Calculated properties

Crystal & Case & Functional & Remark & Result \\
\hline
hydroxylated h-La$_{2}$O$_{3}$(0001) with 10.0 OH nm⁻² & Cl atom (in CH3AlCl; bonded to Al, and to La of the surface; accepting 2 H bonds from O) of the adsorbed product of the step O-H* + AlMe2Cl → O-AlMeCl* + CH4, adsorption density 0.83 nm⁻² & r²SCAN ΔSCF on r²SCAN+rVV10 geometries & not checked against measurements; one of several forms of this termination; the surface is metastable, as it has a lower form; the product may have lower forms & initial-state part of the Cl 2p3/2 shift (relative to Cl bonded to Al in gaseous AlMe2Cl) -1.13 eV \\
H-terminated Si(100)-(2×1) (one H per dimer atom) & Cl atom (in Cl2OV; bonded to V; one of 2 alike) of the adsorbed product of the step Si-H* + VOCl3 → Si-VOCl2* + HCl, adsorption density 0.85 nm⁻² & r²SCAN ΔSCF on r²SCAN+rVV10 geometries & not checked against measurements; the product may have lower forms & initial-state part of the Cl 2p3/2 shift (relative to Cl bonded to V in gaseous VOCl3) -0.64 eV \\
Ge(100)(2×1) with 0.5 ML SH and 0.5 ML H paired on each dimer, with SH confined to one side of the row & Cl atom (in Cl3Ti; bonded to Ti; accepting an H bond from S; one of 3 alike) of the adsorbed product of the step S-H* + TiCl4 → S-TiCl3* + HCl, adsorption density 0.78 nm⁻² & r²SCAN ΔSCF on r²SCAN+rVV10 geometries & not checked against measurements; the product may have lower forms & initial-state part of the Cl 2p3/2 shift (relative to Cl bonded to Ti in gaseous TiCl4) -0.20 eV \\